Computed values

With DFT (PBEsol), we obtain for tetragonal Nb4 W1 [I4/m] (+0.75% (001) biaxial strain) a cell volume per atom of 17.2 Å³ per atom.

With r2SCAN meta-GGA, we obtain for W2TaAl [P42/mmc] a phonon-limited basal-plane resistivity at 300 K of 61.04 uOhm cm, a phonon-limited resistivity along the c axis at 300 K of 46.62 uOhm cm, a total EPC strength λ of 0.373 and a mean free path le of conduction electrons at 300 K of 6.306 nm.

Calculations on monoclinic Al1 O8 Sc1 Ta2 [P2/m] with MACE-MPA-0 (machine-learned potential) yield a min. optical phonon freq. at Γ (imag. as negative) of 58.64 cm-1.

Calculations on tetragonal Ge1 La2 Mo1 O8 [I-4] (+1.6% (001) biaxial strain) with r2SCAN meta-GGA yield a strain perpendicular to the (001) plane of -1.514 %.

With r2SCAN+rVV10, we obtain for monoclinic B4 Co1 Fe4 Ni1 [C2/m] a N(E) within ~0.4 eV of EF of 0.580 states/eV per atom, a DOS spin polarization near EF of -41.57 % and a largest local magnetic moment (spin contribution) of 2.388 μ_B.

Calculations on orthorhombic As1 P1 Si1 Zn1 [I212121] with DFT (PBEsol) (remark: without LO-TO splitting) yield an ω_max(Γ) of 459 cm-1.

With MS1, we obtain for tetragonal Nb1 Pt4 [I4/m] a N(E) within ~0.2 eV of EF of 1.021 states/eV per atom.

With PET-OMAD-S (machine-learned potential), we obtain for orthorhombic ordered KTlSe0.5S1.5 [Fmm2] an isotropic shear modulus μ (Hill approximation) of 11.63 GPa, an isotropic Young's modulus in the Voigt–Reuss–Hill (VRH) scheme of 29.82 GPa, a Γ-point frequency of the computational cell's topmost phonon branch of 285.4 cm-1, a ΔE_mix vs. I4/mcm KTlSe2 and I4/mcm KTlS2 of 4.154 meV atom⁻¹, a Hill-averaged Poisson ratio of 0.283 and a polycrystalline longitudinal sound velocity of 2.708 km s⁻¹.